crystal	case	theory	remark	overall barrier (without zero-point energy) [eV]	zero-point correction to the barrier [eV]	rate prefactor (300 °C) [s⁻¹]
H out-diffusion at the Ru(10-10) surface	most weakly bound atom of a 14.4 atoms/nm² H adlayer (10 per cell), the rest remaining adsorbed, from its most stable site at a depth of 2.15–4.3 Å to its most stable subsurface site within 2.15 Å of the surface	rev-vdW-DF2	not checked against measurements	0.78	0.05	8.9e+12